{"formula": "wurtzite GaN", "sg": "P6₃mc, #186", "case": "ruthenium-on-gallium substitution, total spin moment of 1 μB in the +2 charge state and 0 μB in the +1 charge state", "xc": "HISS + one-dimensional multiphonon theory with HSE06 coupling", "remark": "from an extrapolated curve; other routes probably dominate; such values missed their lab check badly, and real capture can be far faster", "direct multiphonon capture cross-section at 300 K (hole capture at charge +1) [cm²]": 8.2e-20}
{"formula": "quartz (SiO₂)", "sg": "P3₂21, #154", "case": "vacancy on the oxygen sublattice neighboring a boron-on-silicon substitution, M_tot = 0 μ_B at q = +1, M_tot = 1 μ_B at q = 0, metastable state at q = +1", "xc": "r2SCAN + one-dimensional multiphonon theory with HSE06 coupling", "remark": "the carrier changes its orbital on the way; one vibration describes it poorly; such values missed their lab check badly, and real capture can be far faster", "direct multiphonon capture cross-section at 300 K (hole capture at charge 0) [cm²]": 5.2e-18}
{"formula": "diamond cubic Si", "sg": "Fd-3m, #227", "case": "silicon vacancy neighboring a substitutional gallium dopant, total spin moment of 1 μB in the 0 charge state and 2 μB in the -1 charge state", "xc": "r2SCAN + one-dimensional multiphonon theory with HSE06 coupling", "remark": "the spin is unsure; the carrier changes its orbital on the way; such values missed their lab check badly, and real capture can be far faster", "direct multiphonon capture cross-section at 300 K (electron capture at charge 0) [cm²]": 5.5e-16}
{"formula": "baddeleyite-type HfO₂", "case": "iridium-on-hafnium substitution, total spin moment of 1 μB in the -2 charge state and 0 μB in the -3 charge state", "xc": "r2SCAN + one-dimensional multiphonon theory with HSE06 coupling", "remark": "one charge is never the lowest (negative U); such values missed their lab check badly, and real capture can be far faster", "direct multiphonon capture cross-section at 300 K (electron capture at charge -2) [cm²]": 2.1e-19}
{"formula": "4H-SiC", "case": "iridium interstitial defect, total spin moment of 1 μB in the 0 charge state and 0 μB in the -1 charge state", "xc": "r2SCAN + one-dimensional multiphonon theory with HSE06 coupling", "remark": "such values missed their lab check badly, and real capture can be far faster", "direct multiphonon capture cross-section at 300 K (electron capture at charge 0) [cm²]": 6.7e-17}
{"formula": "α-Al₂O₃", "case": "gallium-on-aluminum substitution, total spin moment of 1 μB in the +1 charge state and 0 μB in the 0 charge state", "xc": "DD-r2SCAN + one-dimensional multiphonon theory with HSE06 coupling", "remark": "from an extrapolated curve; such values missed their lab check badly, and real capture can be far faster", "direct multiphonon capture cross-section at 300 K (hole capture at charge 0) [cm²]": 8.7e-15}
{"formula": "wurtzite AlN", "sg": "P63mc", "case": "Y on Al's site next to a vacancy of Al, net spin 3 μB at charge 0 and 2 μB at charge -1", "xc": "DD-r2SCAN + one-dimensional multiphonon theory with HSE06 coupling", "remark": "the spin is unsure; from an extrapolated curve; other routes probably dominate; depends on where the coupling is taken; such values missed their lab check badly, and real capture can be far faster", "direct multiphonon capture cross-section at 300 K (hole capture at charge -1) [cm²]": 2.7e-21}
{"formula": "InGaZnO₄", "sg": "P2/m, #10", "case": "rhenium-on-gallium substitution, ordered cations, spin moment of 0 μB in the +4 charge state and 1 μB in the +3 charge state", "xc": "r2SCAN + one-dimensional multiphonon theory with HSE06 coupling", "remark": "one charge would lose its carrier to a band; from an extrapolated curve; other routes probably dominate; such values missed their lab check badly, and real capture can be far faster", "direct multiphonon capture cross-section at 300 K (electron capture at charge +4) [cm²]": 8.6e-19}
{"formula": "diamond-cubic Ge", "case": "substitutional selenium dopant, total spin moment of 0 μB in the +2 charge state and 1 μB in the +1 charge state", "xc": "DD-r2SCAN + one-dimensional multiphonon theory with HSE06 coupling", "remark": "other routes probably dominate; such values missed their lab check badly, and real capture can be far faster", "direct multiphonon capture cross-section at 300 K (hole capture at charge +1) [cm²]": 4.6e-23}
{"formula": "β-Si₃N₄", "sg": "P6₃/m, #176", "case": "germanium-on-nitrogen substitution, 3-coordinate N site, mean N–Si bond length 1.74 Å, spin-only moments 0 μB (charge +3) and 1 μB (charge +2), charge +2 in a higher-lying local minimum", "xc": "HISS + one-dimensional multiphonon theory with HSE06 coupling", "remark": "it has rearranged away from the named sites; one charge is never the lowest (negative U); the repulsion is overstated; such values missed their lab check badly, and real capture can be far faster", "direct multiphonon capture cross-section at 300 K (hole capture at charge +2) [cm²]": 3.2e-22}
{"formula": "monoclinic Ga₂O₃", "case": "arsenic-on-oxygen substitution, 3-coordinate O site, mean O–Ga bond length 1.87 Å, spin-only moments 1 μB (charge +2) and 0 μB (charge +1), charge +2 in a higher-lying local minimum", "xc": "r2SCAN + one-dimensional multiphonon theory with HSE06 coupling", "remark": "one charge is never the lowest (negative U); the carrier changes its orbital on the way; the host also self-traps holes; from an extrapolated curve; the repulsion is overstated; such values missed their lab check badly, and real capture can be far faster", "direct multiphonon capture cross-section at 300 K (hole capture at charge +1) [cm²]": 2.8e-20}